Calculated properties

PdSr3Sb3 [C2/m], ISPIN = 1
functional: r²SCAN
formation energy from the elements: -1.0 eV atom⁻¹

ScGaSb2 [Pmm2]
functional: r2SCAN+rVV10
formation energy from the elements: -0.5 eV atom⁻¹

Fe2SiO4 (iron(II) orthosilicate) [Fddd]
functional: r²SCAN
formation energy from the elements: -2.0 eV atom⁻¹
expt.: Fe2SiO4 (fayalite, Pnma): formation enthalpy = -1479.4 kJ/mol (298 K, assessed for consistency with phase equilibria)

GaYTeO6 [Pc]
functional: r²SCAN
formation energy from the elements: -2.1 eV atom⁻¹